ordered Ge₀.₁₂₅Si₀.₈₇₅ (P4̄3m, No. 215) by r2SCAN meta-GGA => conduction band edge slope dE_c/dT at 300 K with fixed lattice parameters -0.09 meV/K, zero-point renormalization of the conduction band minimum at fixed lattice parameters -24 meV, conduction band edge shift at 300 K (fixed lattice) -40 meV
Ba₂PSbZn (P2₁/m, No. 11) by r2SCAN meta-GGA => temperature coefficient of the valence band edge at 300 K (fixed lattice) 0.05 meV/K, ZPR_v at fixed lattice constants 21 meV, phonon-induced shift of the valence band top at T = 300 K in a fixed cell 31 meV
LaNa₃Nd₂Te₆ (C2/m, No. 12) by r2SCAN meta-GGA => conduction band edge slope dE_c/dT at 300 K with fixed lattice parameters -0.15 meV/K, zero-point renormalization of the conduction band minimum at fixed lattice parameters -35 meV, conduction band edge shift at 300 K (fixed lattice) -65 meV
F₄PdSr (I4/mcm, No. 140) by r2SCAN meta-GGA (remark: By 300 K the gap moves by over half of itself, which is too much for a theory of second order) => conduction band edge slope dE_c/dT at 300 K with fixed lattice parameters -1.04 meV/K, zero-point renormalization of the conduction band minimum at fixed lattice parameters -446 meV, conduction band edge shift at 300 K (fixed lattice) -602 meV
CaSnO3 (Cmcm) by r2SCAN meta-GGA => conduction band edge slope dE_c/dT at 300 K with fixed lattice parameters -0.25 meV/K, zero-point renormalization of the conduction band minimum at fixed lattice parameters -159 meV, conduction band edge shift at 300 K (fixed lattice) -195 meV
monoclinic Li2SnO3 (C2/c) by r2SCAN meta-GGA => conduction band edge slope dE_c/dT at 300 K with fixed lattice parameters -0.37 meV/K, zero-point renormalization of the conduction band minimum at fixed lattice parameters -232 meV, conduction band edge shift at 300 K (fixed lattice) -289 meV
SrBiO3 (P21/c) by r2SCAN meta-GGA => temperature coefficient of the valence band edge at 300 K (fixed lattice) 0.16 meV/K, ZPR_v at fixed lattice constants 144 meV, phonon-induced shift of the valence band top at T = 300 K in a fixed cell 160 meV
zirconium trisulfide (P2₁/m, No. 11) by r2SCAN meta-GGA => temperature coefficient of the valence band edge at 300 K (fixed lattice) 0.27 meV/K, ZPR_v at fixed lattice constants 62 meV, phonon-induced shift of the valence band top at T = 300 K in a fixed cell 110 meV
O₃Sr₂Zn (C2/c, No. 15) by r2SCAN meta-GGA => temperature coefficient of the valence band edge at 300 K (fixed lattice) 0.37 meV/K, ZPR_v at fixed lattice constants 268 meV, phonon-induced shift of the valence band top at T = 300 K in a fixed cell 323 meV
GaAl4P5 (Imm2) by r2SCAN meta-GGA => temperature coefficient of the valence band edge at 300 K (fixed lattice) 0.20 meV/K, ZPR_v at fixed lattice constants 53 meV, phonon-induced shift of the valence band top at T = 300 K in a fixed cell 92 meV
alpha-magnesium sesquicarbide by r2SCAN meta-GGA => temperature coefficient of the valence band edge at 300 K (fixed lattice) 0.23 meV/K, ZPR_v at fixed lattice constants 153 meV, phonon-induced shift of the valence band top at T = 300 K in a fixed cell 190 meV
B-tantalum(V) oxide by r2SCAN meta-GGA => conduction band edge slope dE_c/dT at 300 K with fixed lattice parameters -0.13 meV/K, zero-point renormalization of the conduction band minimum at fixed lattice parameters -247 meV, conduction band edge shift at 300 K (fixed lattice) -267 meV
CdOPrSb (P4/nmm, No. 129) by r2SCAN meta-GGA => temperature coefficient of the valence band edge at 300 K (fixed lattice) 0.03 meV/K, ZPR_v at fixed lattice constants 27 meV, phonon-induced shift of the valence band top at T = 300 K in a fixed cell 33 meV
wurtzite-derived N₃PZn₂ by r2SCAN meta-GGA => conduction band edge slope dE_c/dT at 300 K with fixed lattice parameters -0.21 meV/K, zero-point renormalization of the conduction band minimum at fixed lattice parameters -132 meV, conduction band edge shift at 300 K (fixed lattice) -165 meV
BaGa2Se4 (Cccm) by r2SCAN meta-GGA => temperature coefficient of the valence band edge at 300 K (fixed lattice) 0.37 meV/K, ZPR_v at fixed lattice constants 61 meV, phonon-induced shift of the valence band top at T = 300 K in a fixed cell 143 meV
wurtz-kesterite Ag₂S₄SiZn by r2SCAN meta-GGA => temperature coefficient of the valence band edge at 300 K (fixed lattice) 0.17 meV/K, ZPR_v at fixed lattice constants 53 meV, phonon-induced shift of the valence band top at T = 300 K in a fixed cell 85 meV
ordered AgAlTe₁.₅Se₀.₅ (C2, No. 5) by r2SCAN meta-GGA => temperature coefficient of the valence band edge at 300 K (fixed lattice) 0.01 meV/K, ZPR_v at fixed lattice constants 21 meV, phonon-induced shift of the valence band top at T = 300 K in a fixed cell 16 meV
Ag3AuSe2 (I4132) by r2SCAN meta-GGA => temperature coefficient of the valence band edge at 300 K (fixed lattice) 0.09 meV/K, ZPR_v at fixed lattice constants 18 meV, phonon-induced shift of the valence band top at T = 300 K in a fixed cell 37 meV
As₂CaMg₂ (P3̄m1, No. 164) by r2SCAN meta-GGA => conduction band edge slope dE_c/dT at 300 K with fixed lattice parameters -0.15 meV/K, zero-point renormalization of the conduction band minimum at fixed lattice parameters -40 meV, conduction band edge shift at 300 K (fixed lattice) -68 meV
cubic magnesium peroxide by r2SCAN meta-GGA (remark: The zero-point shift is larger than 1.5 eV, far beyond any that we have tested, so it's doubtful) => conduction band edge slope dE_c/dT at 300 K with fixed lattice parameters -0.80 meV/K, zero-point renormalization of the conduction band minimum at fixed lattice parameters -1488 meV, conduction band edge shift at 300 K (fixed lattice) -1571 meV
GeInTe₃ (P3̄1m, No. 162) by r2SCAN meta-GGA => temperature coefficient of the valence band edge at 300 K (fixed lattice) 0.16 meV/K, ZPR_v at fixed lattice constants 19 meV, phonon-induced shift of the valence band top at T = 300 K in a fixed cell 56 meV
AgCsSe₄ (P2₁2₁2₁, No. 19) by r2SCAN meta-GGA => conduction band edge slope dE_c/dT at 300 K with fixed lattice parameters -0.67 meV/K, zero-point renormalization of the conduction band minimum at fixed lattice parameters -84 meV, conduction band edge shift at 300 K (fixed lattice) -235 meV
Cu₂S₃Si (Cmc2₁, No. 36) by r2SCAN meta-GGA => temperature coefficient of the valence band edge at 300 K (fixed lattice) 0.00 meV/K, ZPR_v at fixed lattice constants 22 meV, phonon-induced shift of the valence band top at T = 300 K in a fixed cell 17 meV
silicon dioxide (I4̄2d, No. 122) by r2SCAN meta-GGA => conduction band edge slope dE_c/dT at 300 K with fixed lattice parameters -0.35 meV/K, zero-point renormalization of the conduction band minimum at fixed lattice parameters -245 meV, conduction band edge shift at 300 K (fixed lattice) -307 meV
As₂Be (C2/c, No. 15) by r2SCAN meta-GGA => conduction band edge slope dE_c/dT at 300 K with fixed lattice parameters -0.10 meV/K, zero-point renormalization of the conduction band minimum at fixed lattice parameters -26 meV, conduction band edge shift at 300 K (fixed lattice) -45 meV
O₃SrZn₂ (Immm, No. 71) by r2SCAN meta-GGA => conduction band edge slope dE_c/dT at 300 K with fixed lattice parameters -0.24 meV/K, zero-point renormalization of the conduction band minimum at fixed lattice parameters -128 meV, conduction band edge shift at 300 K (fixed lattice) -166 meV
N₂O₃Zr₃ (Cmcm, No. 63) by r2SCAN meta-GGA => temperature coefficient of the valence band edge at 300 K (fixed lattice) 0.20 meV/K, ZPR_v at fixed lattice constants 200 meV, phonon-induced shift of the valence band top at T = 300 K in a fixed cell 228 meV
α-BaCu₂Se₂ by r2SCAN meta-GGA => temperature coefficient of the valence band edge at 300 K (fixed lattice) -0.02 meV/K, ZPR_v at fixed lattice constants 18 meV, phonon-induced shift of the valence band top at T = 300 K in a fixed cell 8 meV
wurtz-kesterite copper zinc silicon sulfide by r2SCAN meta-GGA => temperature coefficient of the valence band edge at 300 K (fixed lattice) 0.04 meV/K, ZPR_v at fixed lattice constants 34 meV, phonon-induced shift of the valence band top at T = 300 K in a fixed cell 36 meV
BeHg₃S₄ (I4̄2m, No. 121) by r2SCAN meta-GGA => conduction band edge slope dE_c/dT at 300 K with fixed lattice parameters 0.20 meV/K, zero-point renormalization of the conduction band minimum at fixed lattice parameters -22 meV, conduction band edge shift at 300 K (fixed lattice) 43 meV
CuGa₄InSe₈ (P4̄2m, No. 111) by r2SCAN meta-GGA => temperature coefficient of the valence band edge at 300 K (fixed lattice) 0.22 meV/K, ZPR_v at fixed lattice constants 40 meV, phonon-induced shift of the valence band top at T = 300 K in a fixed cell 87 meV
2H-molybdenum diselenide by r2SCAN meta-GGA => temperature coefficient of the valence band edge at 300 K (fixed lattice) 0.01 meV/K, ZPR_v at fixed lattice constants 5 meV, phonon-induced shift of the valence band top at T = 300 K in a fixed cell 5 meV